First-principles data

α2-Ti3Ga by r2SCAN -> magnetic moment 0.0 μB per atom
ordered Mg0.2Cd0.8O [C2/m] by HSE06 -> magnetic moment 0.0 μB per atom
TiTaO4 [P-421m] by r2SCAN+U -> magnetic moment 0.0 μB per atom
ordered MgHf0.5Zr1.5N3 [C2] by PBEsol -> magnetic moment 0.0 μB per atom
Ca2Ga2O5 [Ima2] by r2SCAN -> magnetic moment 0.0 μB per atom
PdRe2O8 [C2/c] by vdW-DF3-opt2 -> magnetic moment 0.0 μB per atom
LiC6 [P6/mmm] by r2SCAN -> magnetic moment 0.0 μB per atom
PbGeAs2 [I-42d] by HSE06+D3 -> magnetic moment 0.0 μB per atom
TiP2O7 [Pba2] by r2SCAN+rVV10 -> magnetic moment 0.0 μB per atom
Pm3Pd20P7 [Fm-3m] by r2SCAN (remark: 4f moments left out) -> magnetic moment 0.0 μB per atom
SnS [Ama2] by HSE06+D3 -> magnetic moment 0.0 μB per atom
Ba5Hf2W2O15 [P-3m1] by r2SCAN -> magnetic moment 0.0 μB per atom